DFT results

compound	symmetry	theory	shear modulus [GPa]	Young's modulus E [GPa]	Poisson's ratio	density ρ [g cm⁻³]	bulk modulus of elasticity [GPa]	universal anisotropy index A^U
scandium oxide fluoride	P2$_{1}$/c	r²SCAN	31.9	82.5	0.29	3.60	27.5	19
Ti1 W7	P4/mmm	r²SCAN	134	347	0.30	17.5	291	0.06
ordered ZnGa$_{0.25}$Al$_{1.75}$	P$\bar{3}$m1	r²SCAN	27.9	75.6	0.36	4.62	87.4	0.05
molybdenum tris(metaphosphate)	Cc	r²SCAN+U	35.1	86.0	0.23	3.19	51.0	0.72
LaSn2	Cmmm	r²SCAN	27.6	70.0	0.27	7.01	46.4	1.5
Al2 La1 Rh2	P4/nmm	r²SCAN	34.8	95.2	0.37	7.02	119	0.10
Al1 Ir1 Mn1 Ru1	F$\bar{4}$3m	r²SCAN	136	342	0.25	11.6	230	0.23
Br6 Gd1 Na3	P2$_{1}$/c	r²SCAN+rVV10	9.8	25.5	0.30	4.05	20.6	0.39
HfFeAl5	P4/mmm	r²SCAN	81.7	197	0.20	5.48	111	0.05
Pd1 Rh3 Te8	C2/m	r²SCAN+rVV10	25.3	66.4	0.31	8.22	55.2	0.84
As1 Sc3 Te2	C2/c	r²SCAN	42.8	107	0.25	5.40	71.6	0.66
Pt3 Rh3 Sc2	Pmmm	r²SCAN	109	280	0.28	13.4	214	0.39
Cu1 Ni5 Sc6	Cmmm	r²SCAN	47.7	125	0.32	5.49	113	0.02
O13 V7	P1	r²SCAN+U	98.1	252	0.29	4.65	196	0.28
In3 Pd2 Sr4	C2/m	r²SCAN	15.4	39.8	0.30	5.46	31.0	1.5
F4 In1	C2/m	r²SCAN+rVV10	7.6	20.5	0.34	4.06	3.9	17